- Ru on the Si site at the tetragonal MoSi₂(110)/Si-terminated 3C-SiC(111) coincidence interface, solute on the most compressed Si site, one per 0.71 nm², 4:9 cell match, 0.1° rotation, SiC strain -2% and -2.3%: r2SCAN (remark: not checked against measurements; an idealized interface, with no sites tried inside the SiC; may not be fully relaxed) E_seg relative to a substitutional site in bulk MoSi₂ (negative if bound) -0.48 eV
- As-for-Si substitution at the metastable coincidence interface of tetragonal MoSi₂(110) and O-terminated low quartz SiO₂(0001), 1 solute per 1.59 nm², 9:7 surface unit cell match, twist angle 19°, SiO₂ strain 4.4% and 4%: r2SCAN (remark: not checked against measurements; an idealized interface, with no sites tried inside the SiO2; the partner has distorted; the clean interface may be only metastable; may not be fully relaxed; the host has moments that may be an artifact) segregation energy at the most stable site, relative to a substitutional site in bulk MoSi₂ (negative = favorable segregation) -0.98 eV